DFT results

r²SCAN run on layered perovskite Sr2Nb2O7 [Cmc21, orthorhombic] finished: depth of the self-trapped electron's level = 0.86 eV, electron self-trapping energy = 0.23 eV, self-trapping energy of an electron on a metal or metalloid = 0.23 eV
r²SCAN run on fergusonite YNbO4 [C2/c] finished: depth of the self-trapped electron's level = 1.59 eV, electron self-trapping energy = 0.65 eV
r²SCAN run on Tl2WO4 [C2, monoclinic] finished: depth of the self-trapped electron's level = 1.42 eV, electron self-trapping energy = 0.55 eV
r²SCAN run on SrTeO4 [Pbcn, orthorhombic] finished: depth of the self-trapped electron's level = 2.26 eV, electron self-trapping energy = 0.63 eV, self-trapping energy of an electron on a metal or metalloid = 0.63 eV